Calculations on Ag1 La1 O1 Te1 (P4/nmm) with DFT-r2SCAN yield an n-type DOS effective mass of 4.5 m0, a 300 K effective density of conduction-band states NC of 2.4e+20 cm⁻³, an energy offset of the second conduction band from the first of 0.00 eV, a mh* of 0.51 m0, a density-of-states mass md* for holes of 1.6 m0 and a VB effective density of states at room temperature of 5.2e+19 cm⁻³.
Calculations on Au3SnP7 (gold tin phosphide) (P21/m) with DFT-r2SCAN yield an n-type DOS effective mass of 0.66 m0, a 300 K effective density of conduction-band states NC of 1.4e+19 cm⁻³, an energy offset of the second conduction band from the first of 0.42 eV, a mh* of 0.40 m0, a density-of-states mass md* for holes of 0.80 m0 and a VB effective density of states at room temperature of 1.8e+19 cm⁻³.